At the DFT-LDA level, ordered Ta0.5Nb0.5P (100) (Imm2) (8.3-Å-thick slab) (remark: doubtful: it includes the strain energy of another functional's geometry) shows a surface energy per unit area of 3.2 J m-2.
At the DFT (PBE) level, the (11-20) surface of GaAl4Sb5 (R3m) (8.8 Å film) shows a surface energy per unit area of 0.5 J m-2.
At the MACE-MPA-0 (machine-learned potential) level, ordered NiSi0.5Ge0.5 (010) (Pmc2_1) (5.6-Å-thick slab) shows a surface energy per unit area of 1.8 J m-2.
According to PET-OMat-S (machine-learned potential), the (010) surface of PtNiGeSi (Pmc21) (11.8 Å film) has a surface energy per unit area of 1.5 J m-2.
At the PET-OMAD-S (machine-learned potential) level, ordered Cd0.5Zn0.5Te (11-20) (P3m1) (8.8-Å-thick slab) shows a surface energy per unit area of 0.2 J m-2.
At the r2SCAN+SOC level, IrCuAl2 (110) (Cmme) (8.7-Å-thick slab) (remark: doubtful: it includes the strain energy of another functional's geometry) shows a surface energy per unit area of 1.8 J m-2.
According to PET-OMAD-S (machine-learned potential), Ca6AuMg (100) (C2/m) (11.8-Å-thick slab) has a surface energy per unit area of 0.3 J m-2.
At the PET-OMat-S (machine-learned potential) level, LiAuO (100) (I4/mmm) (4.6-Å-thick slab) shows a surface energy per unit area of 1.5 J m-2.